First-principles data

crystal & space group & system & theory & remark & ³³S nuclear quadrupole coupling constant [MHz] & local spin population from Voronoi analysis [electrons] \\
\hline
boron nitride & F-43m, No. 216 & vacancy–S complex (V$_{\mathrm{N}}$–S$_{\mathrm{N}}$), charge +1, spin 1/2, about Cs symmetry, nucleus: S with 4 B at 1.79 to 1.87 Å, part of the defect, 2.95 Å from the atom with the most spin & r²SCAN on HSE06 geometries & a lower, rearranged state exists & -4.02 & 0.015 \\